We ran DD-RSH-CAM on C substituting for N (next to 1 Mg, 2 Sc and 1 Sn) in MgScSnN3 (Cc) (1 in 24) and found that its calculated largest energy gap near the Fermi level is 2.233 eV, its calculated E_gap (HOMO-LUMO) is 2.233 eV, its total spin magnetic moment of the cell is 1 Bohr magnetons and its largest local magnetic moment (spin contribution) is 0.533 Bohr magnetons.

We ran DD-PBE0 on tetragonal Cl4 Cs2 F2 Ge1 (No. 139) and found that its calculated largest energy gap near the Fermi level is 6.743 eV and its calculated E_gap (HOMO-LUMO) is 6.743 eV.

When an indium substitutional on magnesium (InMg) (site 1 of 3) in modified spinel Mg₂SiO₄ (1 in 8) is calculated with HSE06 hybrid DFT, the calculated largest energy gap near the Fermi level is 4.684 eV and the calculated E_gap (HOMO-LUMO) is 0.000 eV. As measured, undoped Mg2SiO4 (forsterite, Pnma) has a band gap of 8.4 eV (single crystal).

When a chlorine substitutional on sulfur (ClS) (site 3 of 3) in hexagonal Al1 Ni1 S7 Y3 (No. 173) (1 in 14) is calculated with HSE06 hybrid DFT (remark: doubtful), the calculated largest energy gap near the Fermi level is 1.405 eV.